Calculated properties

## La3Th3Si4 (space group Amm2)
derived from the RPA on the volume (on r2SCAN's orbitals) results
RPA partial density of Th: 4.43 g/cm^3